Simulation summary

We ran PBEsol on HSE06 geometries on a N substitutional on O complexed with a C substitutional on O in sapphire (alumina) (charge +2, spin 1/2, about C1 symmetry, nucleus: Al with 5 O at 1.84 to 1.99 Å and 1 C at 2.15 Å, 2.15 Å from the atom with the most spin) and found that its ²⁷Al nuclear quadrupole coupling constant (NQCC) is 4.85 MHz and its atomic spin population (Voronoi partitioning) is 0.034 electrons.